BiAlO3–CaHf0.5Sn0.5O3 heterointerface, coherently strained to (001)-oriented BiAl0.75Y0.25O3 by a dielectric-dependent hybrid with spin–orbit coupling -> ΔEv (first layer relative to the second layer) 1.134 eV, theoretical Eg(first layer) 2.864 eV, theoretical Eg(second layer) 7.087 eV
Sn in place of Si at the interface of MoSi2(110) on Si(001), 1.12×10¹⁴ per cm² by r²SCAN (remark: an idealized interface; this method failed its lab check) -> ΔE vs. main interface site (Si site, Si interior) 0.41 eV, energy at the substitutional site in the seventh Si atomic layer relative to the main interface site 0.37 eV, energy difference ΔE (substitutional site in the 3rd Si atomic plane minus main interfacial site) 0.07 eV, energy for Si-site substitution in the second atomic layer of Si with respect to the main interfacial site 0.09 eV, energy on the substitutional site in the first atomic layer of Si relative to the main interface site 0.00 eV, energy at the Si site in bulk MoSi2 relative to the main interface site 1.83 eV
amorphous Ti0.6Ga0.4O1.31N0.33–gallium nitride interface by r2SCAN with hybrid band edges (remark: a learned potential made the glass; this method failed a lab check: barrier for electrons) -> ΔEc (insulator relative to the semiconductor) 0.744 eV
cubic LaRu2(110)/orthorhombic barium metaniobate (010) by r2SCAN+rVV10 with HSE06 band edges (remark: this method failed a lab check: a barrier's change between two metals on one substrate) -> Ec − EF at the interface 0.46 eV, EF − Ev at the interface 3.88 eV
cubic aluminum(100)/tetragonal copper tungsten sulfide (001) junction by r2SCAN+rVV10 -> shortest interatomic distance across the interface 2.55 Å, interface dipole barrier -0.25 eV
scandium monosilicide contact to AlGaN2(0001) by r²SCAN -> specific interface energy γi -0.20 J/m²
tetragonal strontium tungstate (001)/monoclinic AlGa3N4(010) [wurtzite (11-20)] junction by r2SCAN+rVV10 -> separation work 1.77 J/m², shortest interatomic distance across the interface 1.80 Å, interface dipole barrier -0.23 eV
orthorhombic ScAlN2(110) [wurtzite (10-10)]/tetragonal silver indium selenide (110) junction by r2SCAN+rVV10 -> separation work 1.22 J/m², shortest interatomic distance across the interface 2.11 Å, interface dipole barrier -1.50 eV
cubic PrCd(110)/rhombohedral barium titanate (11-20) junction by r2SCAN+rVV10 -> shortest interatomic distance across the interface 2.40 Å, interface dipole barrier -0.18 eV
orthorhombic dicobalt silicide (001)/cubic palladium(111) junction by r2SCAN+rVV10 -> separation work 4.23 J/m², shortest interatomic distance across the interface 2.36 Å, contact potential -0.53 eV
Al0.75Ga0.25N–Al0.625Ga0.375N heterointerface, coherently strained to (10−10)-oriented AlN by HSE06 with spin–orbit coupling (remark: this method failed a lab check: barrier for holes) -> ΔEv (first layer relative to the second layer) -0.128 eV
hexagonal silicon nitride (11-20)/cubic TiPtGe(110) junction by r2SCAN+rVV10 -> separation work 2.39 J/m², shortest interatomic distance across the interface 2.00 Å, interface dipole barrier 2.83 eV